Calculated properties

Crystal	Functional	h_Mg above the clean-surface top atomic plane [Å]	off-center displacement of Mg [Å]	Minimum Mg–Ru interatomic distance [Å]	Atoms-in-molecules (AIM) charge of magnesium [e]	Maximum host-atom displacement [Å]
substitutional Mg atom in the topmost atomic layer of the stepped Ru(10-15) surface	rev-vdW-DF2	0.40	0.41	2.82	1.32	0.08